{"compound": "Y3AlC", "space_group": "Pm-3m", "system": "electrons", "method": "HSE06+SOC", "Seebeck coefficient S at T = 300 K and doping concentration 1e+18 cm⁻³ [μV/K]": -32, "Seebeck coefficient S at T = 300 K and doping concentration 1e+19 cm⁻³ [μV/K]": -34, "Seebeck coefficient S at T = 300 K and doping concentration 1e+20 cm⁻³ [μV/K]": -40, "Seebeck coefficient S at T = 300 K and doping concentration 1e+21 cm⁻³ [μV/K]": -28}
{"compound": "Cu3Te2O6Br2", "space_group": "#12", "system": "temperature: 300 K", "method": "r2SCAN+rVV10", "median group velocity of heat-carrying phonons along the direction of highest thermal conductivity [km/s]": 2.3, "median τph (heat carriers, highest-κ direction) [ps]": 5.5}
{"compound": "AlAgS2", "space_group": "#160", "method": "r²SCAN", "remark": "has imaginary modes", "ε_inf": 6.70, "n": 2.59, "linear birefringence": 0.235, "reflectivity below the band gap": 0.196, "electronic dipole polarizability [Å³ per formula unit]": 11.5, "frequency of the highest polar LO mode [cm^-1]": 484, "experiment": "AlAgS2 (chalcopyrite, I-42d): refractive index 2.3"}
{"compound": "NbKF6", "space_group": "#132", "system": "conduction-band electrons", "method": "HSE06+SOC", "remark": "The electrons are so heavy that they may hop rather than move in bands, which the calculation assumes", "Seebeck coefficient S at T = 300 K and doping concentration 1e+18 cm⁻³ [μV/K]": -853, "Seebeck coefficient S at T = 300 K and doping concentration 1e+19 cm⁻³ [μV/K]": -654, "Seebeck coefficient S at T = 300 K and doping concentration 1e+20 cm⁻³ [μV/K]": -456, "Seebeck coefficient S at T = 300 K and doping concentration 1e+21 cm⁻³ [μV/K]": -255}
{"compound": "KLa2NbO6", "space_group": "C2/m", "system": "at 300 K", "method": "r²SCAN", "intragranular κ_lat along the a axis (grain size 100 nm) [W m⁻¹ K⁻¹]": 2.9, "phonon thermal conductivity in the b direction inside one 100 nm grain [W m⁻¹ K⁻¹]": 3.3, "κL ∥ c (within one 100 nm grain) [W m⁻¹ K⁻¹]": 2.2}
{"compound": "AlInBa2O5", "space_group": "#194", "method": "r²SCAN", "remark": "has imaginary modes", "ε_inf": 3.53, "n": 1.88, "linear birefringence": 0.006, "reflectivity below the band gap": 0.093, "electronic dipole polarizability [Å³ per formula unit]": 16.0, "frequency of the highest polar LO mode [cm^-1]": 1034}
{"compound": "CaP2N4", "space_group": "#9", "system": "temperature: 600 K", "method": "r²SCAN", "intragranular κ_lat along the a axis (grain size 100 nm) [W m⁻¹ K⁻¹]": 3.0, "phonon thermal conductivity in the b direction inside one 100 nm grain [W m⁻¹ K⁻¹]": 2.8, "κL ∥ c (within one 100 nm grain) [W m⁻¹ K⁻¹]": 3.9}
{"compound": "SnIn2Te4", "space_group": "#82", "method": "r2SCAN and r2SCAN+rVV10", "frequency of the highest polar LO mode [cm^-1]": 182}